Relaxed structures from a DFT study of the reaction O-H* + Ti(NMe2)4 → O-Ti(NMe2)3* + HNMe2 (first ligand exchange) on Si0.5Ge0.5(100), with OH on each dimer's Si and H on its Ge, on alternate sides of the row

They can include metastable forms and reference structures, such as a clean host or a free molecule. Learned potentials proposed many of the starting structures, and made any amorphous part.

A slab (C6Ge28H41N3O4Si28Ti), relaxed in r2SCAN+rVV10 with the first 32 atoms held:
111
Lattice="11.0667 0 0 0 11.0667 0 0 0 30" pbc="T T F"
H 3.598 0.842 6.015
H 9.121 0.841 6.006
H 4.704 1.916 6.021
H 10.257 1.954 6.036
H 0.807 3.582 6.037
H 6.372 3.599 6.017
H 1.93 4.685 6.029
H 7.483 4.721 6.046
H 9.133 6.326 6.044
H 3.584 6.371 6
H 4.724 7.488 6.036
H 10.237 7.505 6.044
H 0.831 9.102 6.049
H 6.342 9.119 6.042
H 1.928 10.234 6.017
H 7.467 10.225 6.018
Ge 2.767 0 6.959
Ge 8.3 0 6.959
Si 0 2.767 6.959
Ge 5.533 2.767 6.959
Ge 2.767 5.533 6.959
Si 8.3 5.533 6.959
Si 0 8.3 6.959
Si 5.533 8.3 6.959
Si 1.383 1.383 8.343
Ge 6.917 1.383 8.343
Si 4.15 4.15 8.343
Ge 9.683 4.15 8.343
Si 1.383 6.917 8.343
Si 6.917 6.917 8.343
Ge 4.15 9.683 8.343
Ge 9.683 9.683 8.343
Si 2.723 2.81 9.674
Si 0.051 5.517 9.704
Ge 5.536 5.529 9.721
Ge 2.753 8.274 9.741
Si 8.258 8.303 9.687
Si 5.547 11.053 9.716
Ge 0.002 0.041 9.76
Ge 8.331 2.739 9.786
Ge 4.118 1.395 10.991
Ge 9.667 6.906 10.991
Si 1.372 4.134 11.134
Si 6.934 4.159 11.066
Si 1.396 9.694 11.059
Si 9.72 1.398 11.22
Ge 4.158 6.908 11.217
Ge 6.904 9.666 11.162
Ge 5.522 2.792 12.39
Si 8.29 5.535 12.357
Ge 11.052 8.328 12.382
Si 2.774 11.051 12.352
Si 0.039 2.77 12.565
Ge 2.728 5.492 12.63
Si 5.533 8.296 12.622
Ge 8.342 11.06 12.618
Si 1.456 1.291 13.799
Si 6.985 6.84 13.821
Si 4.08 9.752 13.829
Ge 6.831 1.421 13.917
Ge 9.658 4.24 13.854
Ge 1.276 6.974 13.947
Si 9.759 9.619 13.921
Ge 4.224 4.101 14.005
Si 5.013 0.415 15.103
Ge 3.269 2.145 15.132
Ge 7.804 3.293 15.132
Si 6.127 5.068 15.139
Ge 8.775 7.786 15.106
Ge 2.246 8.888 15.112
Si 0.485 10.62 15.071
Si 10.51 6.054 15.181
H 8.314 8.145 16.529
O 0.038 0.032 16.603
H 2.824 2.411 16.589
H 8.186 2.947 16.583
H 2.648 8.563 16.564
O 5.389 10.927 16.625
O 5.962 5.461 16.745
O 10.832 5.654 16.711
H 3.274 5.986 16.878
H 5.497 6.278 16.946
H 0.621 0.676 17.016
H 5.978 0.416 17.143
H 2.235 4.614 17.263
C 2.864 5.39 17.71
H 0.213 8.461 17.815
H 3.703 4.886 18.21
H 9.667 8.994 18.297
Ti 0.245 5.866 18.507
H 9.003 4.502 18.65
N 2.1 6.212 18.623
H 3.401 7.872 18.561
H 9.57 2.829 18.715
C 10.607 8.571 18.674
C 9.584 3.791 19.248
C 2.889 7.218 19.284
N 10.407 7.3 19.342
H 11.064 9.313 19.345
N 10.936 4.271 19.451
H 0.75 2.373 19.716
H 3.665 6.762 19.916
H 2.256 7.84 19.917
H 8.494 7.72 20.121
C 0.693 3.359 20.203
H 9.057 3.656 20.203
H 1.704 3.756 20.297
C 9.485 7.373 20.447
H 9.373 6.393 20.91
H 0.292 3.195 21.213
H 9.84 8.076 21.215
